Compound, Symmetry, Case, Functional, Remark, Result, measured
zinc-blende CdTe, F-43m, +3% uniaxial strain along [001], PET-OMat-S (machine-learned potential), -, "energy relative to the unstrained cell 2.393 meV/atom; uniaxial stress, positive in tension 0.726 GPa", -
Al4Pd2Zn, Cmmm, -, GGA-PBEsol, -, formation energy -0.5 eV/atom, -
CdNaCsO2, C2/m, -, GGA-PBEsol, without LO-TO splitting, highest zone-center phonon 471 cm-1, -
AuVZr2N, P4/mmm, -, MACE-MPA-0 (machine-learned potential), -, bulk modulus 143 GPa, -
Ga2Ag2S3Te, C2, "ε_biax = +3% in the (001) plane, all other strains zero", HSE, -, mean distance to the nearest neighbour 2.442 Å; shortest distance from Te to its first shell of neighbours 2.624 Å; longest distance from Te to its first shell of neighbours 2.810 Å, -
ZnK2RbCsAs2, R3m, -, GGA-PBEsol, -, lowest optical phonon at the zone centre (negative if imaginary) 29.58 cm⁻¹, -
antiperovskite La3InO, Pm-3m, -, HSE, doubtful: it includes the strain energy of another functional's geometry, formation energy -1.6 eV/atom, -
MoS3, Imma, -1% biaxial strain in the (001) plane, r²SCAN, without LO-TO splitting, highest zone-center phonon 461 cm-1, -
Ag5Nb, P4/mmm, -, HSE, -, volume 18 Å³/atom, -
Ti4CuAg, P4/mmm, on the lattice of Ti4AuAg, AM05, -, density of states within about 0.2 eV of the Fermi level 0.698 states/eV per atom, -
In6PAs5, C222, -, HSE, -, theoretical band gap 0.5 eV, -
post-perovskite MgGeO3, -, -, HSE06+BSE, -, refractive index at 589 nm with excitons 1.928, "MgGeO3 (phase not stated): refractive index 1.755 (at 589 nm, middle principal value)"